Computed values

initially bare Ni(111), after adsorbing 14.4 S per nm², 0.62 nm² cell
functional: r2SCAN+rVV10
remark: a rebuilt layer, which a real surface needn't reach; its electronic state is in doubt; this method missed its lab check on level shifts
change in work function from the unmodified surface: 0.26 eV